Formula  Symmetry  Functional  Remark  Enthalpy of formation [eV per atom]
CoAuP  P4/nmm  N12  doubtful: it relaxed to a cell whose proportions differ from the given one's by over 8%  -0.29